Computed values

At the r²SCAN level, the Ba2Ir3PdSb4 (100) surface (space group No. 115) (BaIrPdSb2-terminated, with BaIr2Sb2 beneath) shows a work function of 3.7 eV.
At the r²SCAN level, the CuHfSe3Tl (011) surface (space group No. 63) (Cu-terminated, with Se beneath, from the bulk band edges) shows a CBM depth below vacuum of 4.2 eV.
At the r²SCAN level, a dilute Ga solute in cementite-type Pd3Si (remark: it replaces Si; with a chemical potential of -2.33 eV for the replaced atom) shows a solution energy referenced to the solute's elemental chemical potential of -1.83 eV.
At the r²SCAN level, the La5P12Ru19 (11-20) surface (space group No. 189) (terminated by 2 P, with Ru beneath) shows a work function of 3.6 eV.